Compound	Space group	Case	Theory	Remark	Result
reaction Si2Cl6* → 2 SiCl3* on Si-terminated CoSi2(111) precovered with 2.7 (EtCp) per nm²	-	1.49 nm² surface supercell	RPBE//rev-vdW-DF2	only an estimate, as no saddle converged	Ea,app (from the gas-phase reactant) 2.75 eV
4H-SiC	P63mc	O on C's site, 4H polytype, charge +1, Cs symmetry, atom: the defect's O, with 3 Si as neighbours	DFT (r2SCAN)	-	largest eigenvalue of the on-site force-constant matrix (all other atoms held fixed) 13.2 eV/Å²; on-site force constant along the intermediate principal axis (all other atoms fixed) 13.0 eV/Å²; minimum principal value of the onsite force-constant tensor Φii (all other atoms clamped) 6.17 eV/Å²
(Ge2O)≡Al in place of (Ge2O)≡Ge• near the GeO2/Ge(001) interface	-	in the germanium, 0.8 Å away from interface 1	hybrid DFT (HSE06)	one site in one model; the defect moves or rebonds away from this site; this method missed its lab check	Fermi energy relative to the Ge VBM at which charge states -1 and -2 are equally stable 0.13 eV
gaseous SiMe3(O2CH)	-	name: (formato)trimethylsilane	G0W0@ωB97X-D3(BJ)//ωB97X-D3(BJ)	-	ionization energy of occupied level 1, counted from the highest, degenerate levels grouped 10.9 eV; ionization energy of occupied level 2, counted from the highest, degenerate levels grouped 11.0 eV; ionization energy of occupied level 3, counted from the highest, degenerate levels grouped 11.3 eV; ionization energy of occupied level 4, counted from the highest, degenerate levels grouped 12.2 eV; ionization energy of occupied level 5, counted from the highest, degenerate levels grouped 12.8 eV; ionization energy of occupied level 6, counted from the highest, degenerate levels grouped 13.9 eV
bare (111)-oriented palladium surface	-	C atom (bonded to 3 H and C) of intact adsorbed EtSH, surface concentration Γ = 0.95 nm⁻²	RPBE ΔSCF on r²SCAN+rVV10 geometries	its lab check passed, but had no case like this	C 1s binding energy (referenced to the Fermi level, calibrated to one measured line) 284.72 eV
Si on Hf's site near the interface of monoclinic HfO2(001) on amorphous SiO2	-	3.9 Å into the monoclinic HfO2 from interface 1, at a site bonded to 7 O	TASK	one site in one model; a metastable level in HSE06; includes a wider rearrangement of the stack; the same calculation in HSE06 missed its lab check	trap energy above the monoclinic HfO2 valence band, +1/0 transition 0.77 eV
Nb2N	P-31m	Cr on Nb's site	DFT (r2SCAN)	not checked against measurements	heat of solution of chromium (references: bulk Cr and bulk Nb) 1.48 eV
gaseous BEt2	-	name: diethylboron	binary-encounter-Bethe (BEB) theory on G0W0 levels//ωB97X-D3(BJ)	not checked against measurements	ionization rate constant Kiz for Maxwellian electrons at Te = 2 eV 5.7e-16 m³/s; ionization rate constant Kiz for Maxwellian electrons at Te = 3 eV 3.6e-15 m³/s; ionization rate constant Kiz for Maxwellian electrons at Te = 5 eV 2.1e-14 m³/s; ionization rate constant Kiz for Maxwellian electrons at Te = 10 eV 1e-13 m³/s
pristine monoclinic HfO2(-111)	-	Cl atom (bonded to 2 Hf of the surface) of reacted PCl3 (split into Cl2P (on Hf and O) and Cl (on Hf)), surface concentration Γ = 0.76 nm⁻²	r²SCAN+rVV10	other products may be lower	distance from Cl to the nearest surface Hf atom 2.62 angstrom; distance from Cl to the farthest surface Hf atom bonded to it 2.94 angstrom; height along the surface normal, measured from the adsorbate-free slab's topmost heavy atom 0.9 angstrom
In-Ga-O in the amorphous phase (In:Ga at. ratio 1:5)	-	O atom (neighbours Ga at 1.79 Å (which has 4 O), Ga at 1.84 Å (4 O), Ga at 1.95 Å (6 O); 3.03 Å from the defect) at an O vacancy holding one H (charge +1; as H on metal; the missing O was bonded to 4 Ga; nearest metals Ga at 1.9 Å, Ga at 2.1 Å, Ga at 2.5 Å, Ga at 2.7 Å and Ga at 3.0 Å)	LAK on r²SCAN geometries	such values missed their lab check; a learned potential made the glass; the structure isn't a minimum in HSE06; includes a lasting rearrangement of the glass	¹⁷O quadrupolar coupling constant C_Q 5.08 MHz; ηQ 0.49
gas-phase dissociation Ti(CH2tBu)Cl3⁻ → TiCl3⁻ + CH2tBu	-	-	ωB97M-V//ωB97X-D3(BJ)	not checked against measurements	fragmentation energy at 0 K 2.34 eV
the gas-phase ion-pair formation e⁻ + MoOCl(NMe2) → MoOCl⁻ + NMe2⁺ (rearranged) + e⁻	-	-	CCSD(T)//ωB97X-D3(BJ)	not checked against measurements; some of this molecule's thresholds have a large triples correction; a ground state's spin is unsure	thermochemical threshold at 0 K 7.63 eV
initially clean (010) facet of α-phase MoO3 with HBr adsorbed to a surface density of 1.5 × 10¹⁴ molecules/cm²	-	removal of one surface atom as H2O(g), surface unit cell of 1.29 nm²	RPBE//r²SCAN+rVV10	not checked against measurements; an upper bound; the slab may be too thin	minimum removal energy over the sites sampled, any ligands coming from the surface 1.23 eV
amorphous In-Ga-Zn oxide (In:Ga:Zn = 1:3:2)	-	11 non-hydroxyl O atoms (those within 4 Å of the defect) at interstitial H (charge -1; as a hydroxyl; nearest metals Ga at 2.4 Å, Ga at 2.7 Å, Ga at 2.7 Å, Zn at 2.7 Å and Zn at 2.7 Å)	DFT (r2SCAN)	not checked against measurements; a learned potential made the glass; metals trap two of the electrons, and in HSE06 such forms are almost never as stable as charge +1; includes a lasting rearrangement of the glass; without the cell's charged background, about 0.2 eV higher per unit of positive charge	mean initial-state chemical shift in O 1s binding energy with respect to the same sites in the defect-free host -0.14 eV
Ga-Zn-O in the amorphous phase (Ga:Zn at. ratio 1:1)	-	O atom (bonded to 1 Ga and 2 Zn; 3.15 Å from the defect) at an O vacancy (charge 0; the missing O was bonded to 3 Ga; nearest metals Ga at 1.6 Å, Ga at 1.7 Å, Ga at 2.4 Å, Zn at 3.0 Å and Zn at 3.4 Å)	LAK on r²SCAN geometries	such values missed their lab check; a learned potential made the glass	¹⁷O quadrupolar coupling constant C_Q 4.58 MHz
Zn diffusion along the symmetrical [1-10] tilt boundary (Σ = 3, (111) boundary plane) in body-centred cubic Mo	-	-	DFT (PBEsol)	the same calculation in r2SCAN missed its lab check	energy difference between substitutional Zn and the most stable state of Zn there 0.00 eV; relative energy of the substitutional Zn–vacancy pair on Mo sites, referenced to the most stable Zn state there 0.66 eV; energy difference between the Zn interstitial or interstitialcy and the most stable state of Zn there 0.31 eV
the gas-phase dissociative electron attachment e⁻ + Nb(O)H(OiPr)2 → Nb(O)H(OiPr)⁻ + OiPr	-	-	ωB97M-V//ωB97X-D3(BJ)	not checked against measurements; a ground state's spin is unsure	thermochemical threshold at 0 K 3.76 eV
Al–Gd co-doped polar o-phase Hf0.5Zr0.5O2 (Pca2_1) with Al on 3.12% and Gd on 3.12% of cation sites, compensated by vacancies on 1.56% of O sites	-	stress-free, Hf15Zr15AlGdO63 SQS supercell, one configuration	r²SCAN+rVV10	-	ρ 8.054 g/cm³; effective frequency of the polar phonons 301 cm-1
a bilayer of α-In2Se3-type In2S3 (fourfold side up) on α-In2Se3-type In2S3 (fourfold side down) midway between AbBcA BaCcB and AbBcA CbAaC stacking	-	at -2% biaxial strain, sites lettered from the bottom, anions in capitals	HSE06-D3(BJ) on r²SCAN+rVV10 geometries	not checked against measurements; a layer's own planes slip at some shifts, so it may keep its form only by symmetry; sensitive to the layer spacing, which this method didn't relax	relative energy ΔE (reference: AbBcA BaCcB stacking) 26.22 meV per unit cell
MoP	P-6m2	Cd migration by the vacancy mechanism, on Mo's site, paired with a vacancy of Mo	PBEsol on r²SCAN geometries	not checked against measurements; a structure wasn't relaxed in its final electronic state; a saddle isn't fully relaxed; activation energies built on it missed their lab check	Em in the (001) plane 4.10 eV; Em (3D), upper bound 5.84 eV; maximum saddle-point energy of the dopant-moving jumps, with the lowest dopant–vacancy pair as zero 0.60 eV
interfacial Ti at coincident Rh(111)/w-AlN(000-1) (N-terminated)	-	one solute per 0.75 nm² of interface, lattice-matched at 4:3 surface cells with a 30° twist, mismatch strain of -0.1% and -0.1% taken up by AlN	DFT (r2SCAN)	not checked against measurements; an idealized interface, with no sites tried inside the AlN	solute segregation energy to the free Rh fracture surface relative to a substitutional site in bulk Rh (negative if bound) -0.42 eV
InGaZnO4 (amorphous, low density, 5.24 g/cm³)	-	O atom (bonded to 3 In; 3.30 Å from the defect) at an O vacancy with one H 2.5 Å away (charge -1; as H on metal; the missing O was bonded to 1 In and 2 Zn; the metals nearest to the vacant site are Zn at 1.2 Å, In at 1.9 Å, Zn at 2.8 Å, Ga at 3.1 Å and Ga at 3.4 Å)	DFT (r2SCAN)	not checked against measurements; a learned potential made the glass; metals trap two of the electrons, and in HSE06 such forms are almost never as stable as charge +1; without the cell's charged background, about 0.2 eV higher per unit of positive charge; with the core hole its sign may differ	initial-state ΔBE(O 1s) vs. the O mean in the defect-free film -0.40 eV; O 1s binding energy shift without final-state effects, relative to the same atom in the absence of the defect -0.07 eV
amorphous mixed oxide of indium, gallium and zinc in the atomic proportions 3:2:1	-	In atom (bonded to 5 O and 1 H; to 6 O without the defect; 2.23 Å from the defect) at interstitial H (charge -1; as H on metal; nearest metals In at 1.8 Å, In at 2.2 Å, Ga at 3.0 Å, Zn at 3.6 Å and In at 3.7 Å)	HSE06 on r²SCAN geometries	such values missed their lab check, which had only other elements; a learned potential made the glass; usually not the lowest form at this charge; includes a lasting rearrangement of the glass	¹¹⁵In C_Q -248 MHz
Al(C2H5)3 on PF3-covered, Al-terminated RuAl(100) (PF3 coverage 1.9 nm⁻²)	-	1.07 nm² surface supercell	r²SCAN+rVV10//rev-vdW-DF2	the same calculation in rev-vdW-DF2 missed its lab check on clean surfaces; an adsorbed state may be short-lived	adsorption energy (negative values indicate binding) -2.14 eV; shift in adsorption energy vs. the clean surface (positive if weaker) -0.25 eV
amorphous Si3N4 with 4.3 NH2 and 4.3 NH per nm²	-	band of the antisymmetric N-H stretch of hydrogen-bonded NH2 bonded to Si (one mode per cell) at the reacting site after the step N-H* + HfCl4 → N-HfCl3* + HCl, 1.2 nm² cell	rev-vdW-DF2	not checked against measurements; one small patch, and a learned potential made the glass; the product may have lower forms	per-cell infrared absorption intensity for light polarized normal to the surface 6.5 km/mol
AlN	-	Co_Al, charge 0, spin 2, about Cs symmetry, nucleus: N with 3 Al at 1.88 Å and 1 Co at 1.96 Å, 1.96 Å from the atom with the most spin	hybrid DFT (HSE06)	-	p contribution to the site's PAW-sphere spin magnetisation 0.120 electrons
In-Ga-O in the amorphous phase (In:Ga at. ratio 1:2)	-	Ga atom (bonded to 4 O; 3.10 Å from the defect) at an O vacancy (charge +2; the missing O was bonded to 3 Ga; nearest metals Ga at 1.9 Å, Ga at 2.1 Å, Ga at 2.4 Å, Ga at 3.1 Å and In at 3.3 Å)	HSE06 on r²SCAN geometries	such values missed their lab check; a learned potential made the glass	⁷¹Ga quadrupole coupling C_Q (eQV_zz/h) 11.8 MHz
wurtzite AlN doped with 16.7% Y on the cation sites, with the dopants aligned in continuous columns along the c axis	-	no applied stress, Al40Y8N48 supercell, polarization reversed uniformly by way of the layered hexagonal phase	DFT (PBEsol)	-	half the switched polarization along c 117.5 μC cm⁻²
α-Al2O3(0001) fluorinated with 5.1 nm⁻² terminal F and 5.1 nm⁻² bridging F	-	recoil ejection of O from the surface, PKA: O with 3 O–Al bonds to the surface, depth from topmost atom: 2.37 Å, direction: outward normal, cell: 1.37 nm², temperature: 0 K	PBEsol on r²SCAN geometries	not checked against measurements	energy to remove a neutral O atom to infinity without relaxation 10.09 eV
(101)-oriented α-cristobalite SiO2 with a single-silanol surface concentration of 4.9 × 10¹⁴ cm⁻²	-	C atom (in C4H10BO2; bonded to 3 H and C; one of 2 alike) of the adsorbed product of the step O-H* + B(OEt)3 → O-B(OEt)2* + EtOH, surface concentration Γ = 0.61 nm⁻²	HSE06 ΔSCF on r²SCAN+rVV10 geometries	not checked against measurements; the product may have lower forms	core-level C 1s binding-energy shift (relative to C bonded to 3 H and C in gaseous B(OEt)3) -0.20 eV
polar orthorhombic Hf0.5Zr0.5O2 (space group Pca2_1) with 3.12% of the cations replaced by La and 3.12% by P	-	stress-free, one Hf15Zr15LaPO64 SQS, homogeneous ferroelectric reversal along the tetragonal-mediated path	DFT (LDA)	not checked against measurements	polarization switching barrier 27.3 meV per formula unit; energy of the switched state referenced to the as-built state, dopants staying on the same sites -5.8 meV per formula unit; half the switched polarization along c 44.1 μC cm⁻²
SiO2 on the (0001) and (000-1) surfaces of 4H-SiC	-	C atom (bonded to 1 C at 1.31 Å and 2 Si at 1.83 Å; bonded to the added C; 6.0 Å into the 4H-SiC from the interface at the Si face (0001) of 4H-SiC) at interstitial C (charge +1; spin moment 1 μB; 6.8 Å into the 4H-SiC from the interface at the Si face (0001) of 4H-SiC) in a stack	HSE06 ΔSCF	atoms' shifts narrowly missed their lab check; one small model of the interface; the mean of any spin-split line	C 1s CLS vs. the same atom with the defect absent 0.99 eV